First-principles data

At the PBEsol level, AlN (wurtzite), Be content 12.5% and Ge content 12.5% of cation sites (stress-free, Al$_{36}$Be$_{6}$Ge$_{6}$N$_{48}$ SQS supercell, one configuration, monodomain) (remark: not checked against measurements) shows an e$_{33}$ of 1.37 C/m², an e$_{31}$ of -0.55 C/m², an e$_{15}$ of -0.31 C/m² and a piezoelectric modulus e$_{31}$,f of a laterally clamped film of -0.94 C/m².
According to r2SCAN+rVV10, polar orthorhombic (Pca21) Hf0.5Zr0.5O2 with Sn on 6.25% of the cation sites (stress-free, one quasi-random Hf15Zr15Sn2O64 cell, single domain, axis 1 the long one and 3 along the polarization as counted from fluorite) (remark: not checked against measurements) has an e$_{33}$ of -1.80 C/m², an e$_{31}$ of -2.17 C/m², an e$_{32}$ of -1.81 C/m², an e$_{15}$ of -0.34 C/m² and an e$_{24}$ of 0.59 C/m².
At the PBEsol level, Y-substituted wurtzite ZnO (cation-site fraction 8.33%) with compensating cation vacancies (cation-site fraction 4.17%) (stress-free, Zn$_{42}$Y$_{4}$O$_{48}$ SQS supercell, one configuration, monodomain) (remark: not checked against measurements; functionals disagree widely) shows an e$_{33}$ of 1.03 C/m².
According to r2SCAN, Pca2₁ HfO$_{2}$ with 3.12% Pb on cation sites, compensated by vacancies on 1.56% of O sites (mechanically free, single Hf$_{31}$PbO$_{63}$ SQS, monodomain, long axis as 1, polarization as 3, sign of P taken from the fluorite reference) (remark: not checked against measurements) has an e$_{33}$ of -1.21 C/m², an e$_{31}$ of -1.85 C/m², an e$_{32}$ of -1.56 C/m², an e$_{15}$ of -0.30 C/m² and an e$_{24}$ of 0.60 C/m².
According to HSE06, polar orthorhombic (Pca21) HfO2 with Lu on 6.25% of the cation sites and Ta on 6.25% of the cation sites (stress-free, one quasi-random Hf28Lu2Ta2O64 cell, single domain, axis 1 the long one and 3 along the polarization as counted from fluorite) (remark: not checked against measurements) has an e$_{33}$ of -1.29 C/m², an e$_{31}$ of -1.95 C/m², an e$_{32}$ of -1.41 C/m², an e$_{15}$ of -0.31 C/m² and an e$_{24}$ of 0.56 C/m².
At the r2SCAN+rVV10 level, Pca2₁ Hf$_{0.5}$Zr$_{0.5}$O$_{2}$ with La on 12.5% and W on 6.25% of the cation sites (mechanically free, single Hf$_{13}$Zr$_{13}$La$_{4}$W$_{2}$O$_{64}$ SQS, monodomain, long axis as 1, polarization as 3, sign of P taken from the fluorite reference) (remark: not checked against measurements) shows an e$_{33}$ of -1.96 C/m², an e$_{31}$ of -2.16 C/m², an e$_{32}$ of -1.27 C/m², an e$_{15}$ of -0.24 C/m² and an e$_{24}$ of 0.58 C/m².
At the HSE06 level, wurtzite AlN with Ga on 12.5% of the cation sites and La on 12.5% of the cation sites (stress-free, one quasi-random Al36Ga6La6N48 cell, single domain) (remark: not checked against measurements) shows an e$_{33}$ of 1.45 C/m², an e$_{31}$ of -0.52 C/m², an e$_{15}$ of -0.53 C/m² and a piezoelectric modulus e$_{31}$,f of a laterally clamped film of -1.03 C/m².
According to PBEsol, Pca2₁ ZrO$_{2}$ with 6.25% Gd on cation sites, compensated by vacancies on 1.56% of O sites (ε$_{biax}$ = -2%, (001) film, one Zr$_{30}$Gd$_{2}$O$_{63}$ SQS, monodomain, axes: 1 long, 3 along P (P = 0 in fluorite)) (remark: not checked against measurements; functionals disagree widely) has an e$_{33}$ of 0.12 C/m².
According to HSE06, polar orthorhombic (Pca21) HfO2 with Zr on 75% of the cation sites, with the dopants filling adjacent cation planes in turn, normal to the polar phase's b axis (stress-free, Zr24Hf8O64 cell, single domain, axis 1 the long one and 3 along the polarization as counted from fluorite) (remark: not checked against measurements) has an e$_{33}$ of -1.38 C/m², an e$_{31}$ of -1.97 C/m², an e$_{32}$ of -1.69 C/m², an e$_{15}$ of -0.32 C/m² and an e$_{24}$ of 0.61 C/m².
At the LDA level, Pca2₁ ZrO$_{2}$ with Al on 12.5% and Ta on 12.5% of the cation sites (mechanically free, single Zr$_{24}$Al$_{4}$Ta$_{4}$O$_{64}$ SQS, monodomain, long axis as 1, polarization as 3, sign of P taken from the fluorite reference) (remark: not checked against measurements) shows an e$_{33}$ of -1.58 C/m², an e$_{31}$ of -2.06 C/m², an e$_{32}$ of -1.73 C/m², an e$_{15}$ of -0.19 C/m² and an e$_{24}$ of 1.26 C/m².
At the r2SCAN level, AlN (wurtzite), Ca content 8.33% and Hf content 8.33% of cation sites ((0001) film, equibiaxial strain +1%, one SQS realization (Al$_{40}$Ca$_{4}$Hf$_{4}$N$_{48}$), single polarization domain) (remark: not checked against measurements) shows an e$_{33}$ of 1.91 C/m², an e$_{31}$ of -0.57 C/m², an e$_{15}$ of -0.26 C/m² and a piezoelectric modulus e$_{31}$,f of a laterally clamped film of -1.38 C/m².
At the r2SCAN level, wurtzite Al0.67Sc0.33N with Zn on 2.08% of the cation sites and Ti on 2.08% of the cation sites (stress-free, one quasi-random Al30Sc16TiZnN48 cell, single domain) (remark: not checked against measurements) shows an e$_{33}$ of 2.53 C/m², an e$_{31}$ of -0.69 C/m², an e$_{15}$ of -0.22 C/m² and a piezoelectric modulus e$_{31}$,f of a laterally clamped film of -2.31 C/m².
At the LDA level, orthorhombic (oIII, Pca2_1) HfO$_{2}$ with 4.69% of its oxygen sites left vacant without charge compensation (zero external stress, Hf$_{32}$O$_{61}$ periodic cell, one domain, index 1 for the long axis and 3 for the polar axis, pointing along P relative to fluorite) (remark: not checked against measurements) shows an e$_{33}$ of -1.95 C/m², an e$_{31}$ of -1.12 C/m², an e$_{32}$ of -1.37 C/m², an e$_{15}$ of -0.09 C/m² and an e$_{24}$ of 0.74 C/m².
At the LDA level, polar o-ZrO$_{2}$ co-doped with cation-site La (6.25%) and anion-site F (3.12%) (mechanically free, single Zr$_{30}$La$_{2}$O$_{62}$F$_{2}$ SQS, monodomain, long axis as 1, polarization as 3, sign of P taken from the fluorite reference) (remark: not checked against measurements) shows an e$_{33}$ of -1.77 C/m², an e$_{31}$ of -1.18 C/m², an e$_{32}$ of -1.45 C/m², an e$_{15}$ of -0.15 C/m² and an e$_{24}$ of 0.84 C/m².
According to PBEsol, AlN (wurtzite), Be content 4.17% and Hf content 4.17% of cation sites (stress-free, Al$_{44}$Be$_{2}$Hf$_{2}$N$_{48}$ SQS supercell, one configuration, monodomain) (remark: not checked against measurements) has an e$_{33}$ of 1.72 C/m², an e$_{31}$ of -0.63 C/m², an e$_{15}$ of -0.32 C/m² and a piezoelectric modulus e$_{31}$,f of a laterally clamped film of -1.23 C/m².
According to HSE06, AlN (wurtzite), Li content 4.17% and V content 4.17% of cation sites (stress-free, Al$_{44}$Li$_{2}$V$_{2}$N$_{48}$ SQS supercell, one configuration, monodomain) (remark: not checked against measurements) has an e$_{33}$ of 1.62 C/m², an e$_{31}$ of -0.56 C/m², an e$_{15}$ of -0.26 C/m² and a piezoelectric modulus e$_{31}$,f of a laterally clamped film of -1.08 C/m².